First-principles data

Calculations on NbSe2 (R3m) (at 8 GPa) with optB88-vdW yield a density of states within about 0.2 eV of the Fermi level of 0.861 states/eV per atom and a mean Fermi velocity of 2.635 10⁵ m/s.
Calculations on BaCaOSe (No. 123) (at 3 GPa) with HSE06@PBE yield a computed band gap of 3.1 eV.
With DFT-PBE, we obtain for RuNi₂Ga (No. 225) a net magnetic moment of 0.3 μB per atom.
With DFT-PBEsol, we obtain for Ba₂RuNbO₆ (No. 123) (+3% biaxial strain in the (110) plane, other dimensions held) a net magnetic moment of 0.1 μB per atom.